{"compound": "monoclinic bismuth telluride (BiTe2)", "space_group": "C2/m", "system": "freestanding sheet, 2 ML", "method": "PBEsol+D3(BJ)", "mean electron effective mass [m_e]": 0.30}